Simulation summary

Q: What does PBEsol ΔSCF on r2SCAN+rVV10 geometries give for a Mo atom (in ClMoO2; bonded to 2 O and Cl, and to 2 N and Ga of the surface) of the adsorbed product of the step MoO2Cl2 → MoO2Cl* + Cl* on bare GaN (10-10) substrate (adsorbed at a surface density of 1.01 × 10¹⁴ per cm²) (remark: its lab check passed, but had no case like this; its calibration, in a metal, may not carry over; the product may have lower forms; less sure, as electrons probably drifted into a level that the hole pulls down; functionals disagree widely; less sure for a transition metal in a compound)?
A: The Mo 3d5/2 XPS peak position on a binding-energy scale zeroed at the adsorbate-free surface's vacuum level and calibrated with one measured line is 236.23 eV.

Task: estimate the r2SCAN meta-GGA result for LiCaPb (space group P-6m2) (crystal structure from r2SCAN).
Answer: ballistic conductance per unit area across the (0001) plane 0.204 ×10¹⁵ S/m², ballistic conductance per unit area across the (10-10) plane 0.213 ×10¹⁵ S/m², ballistic conductance per unit area across the (11-20) plane 0.218 ×10¹⁵ S/m² and ballistic conductance per unit area across the (10-11) plane 0.216 ×10¹⁵ S/m²

Task: estimate the transition-state theory on ωB97M(2)//PBE0-D3(BJ) with Lindemann falloff result for the gas-phase reaction Al(CH3)2Cp → Al(CH3) + cyclo[CH(CH3)CHCHCHCH] (remark: the same calculation in ωB97M-V missed its lab check on main-group rates).
Answer: log10 of the rate coefficient in s⁻¹ at 300 °C with N2 as bath gas at 100 Pa -16.6

Q: What does r2SCAN on r2SCAN+rVV10 geometries give for a surface Ti atom (bonded to 5 O, and to N of the adsorbate; 1.4 Å below the adsorbate-free surface's top heavy atom) beside reacted Hf(NMe2)4 (turned into C8H25HfN4 (with H from the slab, on O and Ti)) on hydroxylated anatase TiO2(001), with 4.7 terminal OH per nm² (coverage 0.78 per nm²) (remark: the real surface's full reconstruction is left out; other products may be lower; less sure, as electrons probably drifted into a level that the hole pulls down)?
A: The Q_Bader of Ti (final state, incl. core-hole charge) is 2.04 e.

Task: estimate the LAK on r2SCAN geometries result for an H atom (neighbours Zn at 1.71 Å (which has 4 O), Ga at 1.75 Å (4 O); nearest O at 2.55 and 2.65 Å) at an O vacancy holding two H (charge 0; as two H on metals; the missing O was bonded to 2 Ga and 1 Zn; nearest metals Ga at 1.9 Å, Zn at 2.1 Å, Ga at 2.5 Å, Ga at 3.1 Å and Zn at 3.4 Å) in amorphous InGaZnO4 (a-InGaZnO4) (remark: such values missed their lab check, which had only other elements; a learned potential made the glass).
Answer: ²H quadrupole coupling constant C_Q 0.080 MHz and η (EFG) 0.02

Task: estimate the r2SCAN on HSE06 geometries result for N on O's site in alpha-quartz GeO2 (space group P3121) (charge 0, spin 1/2, about C1 symmetry, nucleus: O with 2 Ge at 1.74 to 1.75 Å, 2.84 Å from the atom with the most spin).
Answer: eQV_zz/h at the ¹⁷O nucleus -7.17 MHz and ∫(ρ↑ − ρ↓) dV over the atom's Voronoi cell 0.013 electrons

Task: estimate the ωB97M-V//ωB97X-D3(BJ) result for the EI fragmentation Ru(C6H6)(C4H6) + e⁻ → [C6H6]⁺ + Ru(C4H6) + 2e⁻ (gas phase) (ligand: butadiene) (remark: not checked against measurements).
Answer: Eth (thermochemical, 0 K) 12.03 eV

Q: What does r2SCAN with HSE06 band edges give for interstitial Li in alpha-quartz SiO2 (space group P3221) (remark: a lower state may be missing; a further charge may be stable)?
A: The highest stable defect charge state is 1 e and the lowest charge state that is stable is 0.00 e.

Task: estimate the r2SCAN-D4//ωB97X-D3(BJ) result for the appearance of F⁺ from gaseous CF3CF2CHF2 under electron impact (co-products: CF3CF2CHF + 2 e⁻) (parent molecule: 1,1,1,2,2,3,3-heptafluoropropane).
Answer: Eth (thermochemical, 0 K) 22.34 eV

Q: What does r2SCAN meta-GGA give for an O atom (bonded to 1 In and 3 Zn; 2.85 Å from the defect) at an O vacancy (charge 0; the missing O was bonded to 4 Zn; nearest metals Zn at 1.5 Å, Zn at 1.8 Å, Zn at 2.0 Å, Zn at 2.4 Å and Zn at 3.2 Å) in amorphous oxide of In and Zn in the atomic ratio 1:5 (remark: such values missed their lab check; a learned potential made the glass)?
A: The electric quadrupole coupling constant C_Q of the O-17 nucleus is 2.50 MHz and the η (EFG) is 0.18.

Q: What does r2SCAN+rVV10 give for graphene with an adsorbed Ni_5 cluster (lowest-energy geometry found, no chemical reaction with the support) (remark: this method missed its lab check)?
A: The −E_form per atom of the adsorbed cluster, relative to isolated adatoms (positive = stable) is 1.32 eV, the detachment energy of one atom to an isolated adatom is 1.49 eV, the formation energy per atom with respect to bulk metal is 2.34 eV, the per-atom atomisation energy of the adsorbed cluster into gas-phase atoms, leaving the clean slab is 2.51 eV and the fragmentation energy into adsorbed clusters of 3 and 2 atoms is 2.06 eV.

Task: estimate the harmonic transition-state theory on RPBE//rev-vdW-DF2 result for AlH3Br* → AlH3* + Br* on W(110).
Answer: log10(kf/s⁻¹) at 200 °C 3.2, log10(kf/s⁻¹) at 300 °C 4.7, log10(kf/s⁻¹) at 400 °C 5.8 and log10 of the reverse rate constant in s⁻¹ at 300 °C, per site at unit coverages 4.7

Task: estimate the PBE0-D3(BJ)//ωB97X-D3(BJ) result for the appearance of F⁺ from gaseous (CF3)2CHOH under electron impact (co-products: CF3CH(CF2)OH + 2 e⁻) (parent molecule: hexafluoroisopropanol).
Answer: Eth (thermochemical, 0 K) 22.59 eV

Task: estimate the HSE06 ΔSCF on r2SCAN geometries result for an O atom (neighbours Ga at 1.82 Å (which has 4 O), Ga at 1.83 Å (4 O), Ga at 2.19 Å (5 O); 2.4 Å from the defect) at interstitial H (charge -1; as H on metal; nearest metals Ga at 1.6 Å, Ga at 2.2 Å, Ga at 3.0 Å, Zn at 3.1 Å and Zn at 3.3 Å) in amorphous oxide of Ga and Zn in the atomic ratio 1:1 (remark: not checked against measurements; a learned potential made the glass; usually not the lowest form at this charge; without the cell's charged background, about 0.2 eV higher per unit of positive charge).
Answer: O 1s binding energy relative to the average for oxygen in the defect-free film -0.20 eV

Q: What does r2SCAN+rVV10 give for wurtzite Al0.75Sc0.25N with Ga on 8.33% of the cation sites ((0001) film at -3% biaxial strain, one quasi-random Al32Sc12Ga4N48 cell)?
A: The effective coordination of N atoms is 3.8 and the average length of bonds to N is 1.910 Å.

Q: What does HSE06 hybrid DFT give for an Ir_i center in corundum (alumina) (N↑ − N↓ equivalent to 1 μB at q = +2 and 0 μB at q = +1)?
A: The configuration coordinate displacement ΔQ for the +2/+1 transition is 4.44 amu^½ Å and the largest shift in atomic position between the relaxed +2 and +1 charge states is 0.27 Å.